DFT results

With r2SCAN+D3(BJ), we obtain for LaIBr2 [Cmc2_1, No. 36] (+2% uniaxial strain along [100], other dimensions held) a lowest optical phonon frequency at Γ (imaginary shown as negative) of 47.47 1/cm.
Calculations on the indium gallium aluminum nitride In4GaAlN6 [P3m1, No. 156] with r2SCAN meta-GGA yield a lowest optical phonon frequency at Γ (imaginary shown as negative) of 51.89 1/cm, an isotropic average of the lattice thermal conductivity tensor at 300 K of 52.82 W m⁻¹ K⁻¹, a phonon thermal conductivity perpendicular to the c-axis at 300 K of 60.76 W m⁻¹ K⁻¹ and an average lattice thermal conductivity of the isotopically pure crystal at 300 K of 53.54 W m⁻¹ K⁻¹.
With DFT (PBEsol), we obtain for the lead scandium tin oxide PbSc2SnO6 [R3, No. 146] a lowest optical phonon frequency at Γ (imaginary shown as negative) of 81.68 1/cm.
With DFT-LDA, we obtain for PbClI [P3m1, No. 156] a lowest optical phonon frequency at Γ (imaginary shown as negative) of 68.12 1/cm.
Calculations on the scandium indium yttrium nitride Sc2InYN4 [R3m, No. 160] with DFT (PBEsol) yield a lowest optical phonon frequency at Γ (imaginary shown as negative) of 99.50 1/cm, a direction-averaged optical dielectric constant of 10.01, an isotropic average of the lattice thermal conductivity tensor at 300 K of 8.802 W m⁻¹ K⁻¹, a phonon thermal conductivity perpendicular to the c-axis at 300 K of 10.47 W m⁻¹ K⁻¹, an average lattice thermal conductivity of the isotopically pure crystal at 300 K of 8.807 W m⁻¹ K⁻¹ and an orientationally averaged refractive index in the long-wavelength limit of 3.164.
With PET-OMat-S (machine-learned potential), we obtain for In3GaAs3Sb [Pm, No. 6] (+0.75% uniaxial strain along [001]) a lowest optical phonon frequency at Γ (imaginary shown as negative) of 32.83 1/cm.
With MACE-MPA-0 (machine-learned potential), we obtain for In2BiSbS6 [Pmn2_1, No. 31] (-0.75% biaxial strain in the (100) plane) a lowest optical phonon frequency at Γ (imaginary shown as negative) of 13.59 1/cm.
With DFT (PBEsol), we obtain for BaZn2MgSi2O8 [P-3] a lowest optical phonon frequency at Γ (imaginary shown as negative) of 103.6 1/cm, a direction-averaged optical dielectric constant of 3.492, an orientationally averaged refractive index in the long-wavelength limit of 1.869 and an optical birefringence (extraordinary minus ordinary) of -0.049.
Calculations on the lead tin telluride Pb5SnTe6 [C2/m, No. 12] (+1.5% biaxial strain in the (100) plane) with DFT (PBEsol) yield a lowest optical phonon frequency at Γ (imaginary shown as negative) of 26.24 1/cm.
With DFT (PBEsol), we obtain for Pb2Ag2SeTeF2 [P4mm] a lowest optical phonon frequency at Γ (imaginary shown as negative) of 35.62 1/cm.
With DFT (PBEsol), we obtain for BaNiRhP2 [I-4m2] a lowest optical phonon frequency at Γ (imaginary shown as negative) of 88.87 1/cm.
Calculations on the strontium nickel copper antimonide Sr2NiCuSb2 [P-6m2, No. 187] (+2.4% biaxial strain in the (0001) plane, other dimensions held) with DFT (PBEsol) yield a lowest optical phonon frequency at Γ (imaginary shown as negative) of 58.87 1/cm.
Calculations on VIr3 [Pm-3m] (+1.5% uniaxial strain along [001]) with optB88-vdW yield a lowest optical phonon frequency at Γ (imaginary shown as negative) of 104.7 1/cm.
Calculations on the calcium magnesium selenide Ca2MgSe3 [P-3m1, No. 164] with r2SCAN meta-GGA yield a lowest optical phonon frequency at Γ (imaginary shown as negative) of 90.56 1/cm, an isotropic average of the lattice thermal conductivity tensor at 300 K of 5.560 W m⁻¹ K⁻¹, a phonon thermal conductivity perpendicular to the c-axis at 300 K of 5.086 W m⁻¹ K⁻¹, a κL along the c axis at 300 K of 6.506 W m⁻¹ K⁻¹ and an average lattice thermal conductivity of the isotopically pure crystal at 300 K of 5.812 W m⁻¹ K⁻¹.
With MEAM (force field), we obtain for MoPt2-type VNi2 (+0.8% biaxial strain in the (010) plane) (remark: doubtful: it relaxed to a cell whose proportions differ from the given one's by over 8%) a lowest optical phonon frequency at Γ (imaginary shown as negative) of 210.8 1/cm.
Calculations on Au2Tl2I3Br5 [P1, No. 1] (+1.5% biaxial strain in the (001) plane) with r2SCAN+rVV10 yield a lowest optical phonon frequency at Γ (imaginary shown as negative) of 24.32 1/cm.
Calculations on NaGeSb [P63mc] (+2% biaxial strain in the (0001) plane) with PET-OMat-S (machine-learned potential) yield a lowest optical phonon frequency at Γ (imaginary shown as negative) of 29.61 1/cm.
Calculations on Ga5AlAs4Sb2 [Pmm2] with HSE06 hybrid DFT yield a lowest optical phonon frequency at Γ (imaginary shown as negative) of 51.16 1/cm.
Calculations on AlB2-type BaGa2 [P6/mmm, No. 191] with HSE06 hybrid DFT yield a lowest optical phonon frequency at Γ (imaginary shown as negative) of 77.96 1/cm.
With DFT (PBEsol), we obtain for Mg3Zn4S5Se2 [R3m, No. 160] a lowest optical phonon frequency at Γ (imaginary shown as negative) of 27.47 1/cm, a direction-averaged optical dielectric constant of 5.456 and an orientationally averaged refractive index in the long-wavelength limit of 2.336.
Calculations on Cd2SnO4 [Pbam] (+2.4% biaxial strain in the (100) plane) with HSE06 hybrid DFT yield a lowest optical phonon frequency at Γ (imaginary shown as negative) of 57.94 1/cm.
Calculations on the mercury indium selenide HgInSe [P-6m2, No. 187] with MACE-MPA-0 (machine-learned potential) yield a lowest optical phonon frequency at Γ (imaginary shown as negative) of 11.58 1/cm.
With r2SCAN meta-GGA, we obtain for Fe3PtMn2 intermetallic [Cmmm, No. 65] (on the lattice of Fe3PtPd2) a lowest optical phonon frequency at Γ (imaginary shown as negative) of 115.0 1/cm.
With r2SCAN meta-GGA, we obtain for fct CoPt a lowest optical phonon frequency at Γ (imaginary shown as negative) of 156.4 1/cm.